Calculated properties

According to TASK, Zn-on-Hf substitutional defect near the amorphous HfO2/amorphous In3GaZn2O8 heterointerface (0.1 Å from interface 1 in a-In3GaZn2O8, coordinated by 6 O) (remark: one site in one model; a metastable level in HSE06; the glass itself may hold the carrier; the same calculation in HSE06 missed its lab check) has a trap energy ET − EV for the -1/-2 transition, with respect to the a-In3GaZn2O8 valence band of 0.12 eV. At the TASK level, O_i point defect near the interface of a-Al2O3 on a-In3GaZn2O8 (distance to interface 2 = 5.0 Å, in a-Al2O3, local coordination 2 Al + 1 O at q = 0, 3 Al at q = -2) (remark: one site in one model; a metastable level in HSE06; its depth differs with its charge; the same calculation in HSE06 missed its lab check) shows a trap energy ET − EV for the 0/-1 transition, with respect to the a-In3GaZn2O8 valence band of 0.84 eV and a trap energy ET − EV for the -1/-2 transition, with respect to the a-In3GaZn2O8 valence band of 0.20 eV.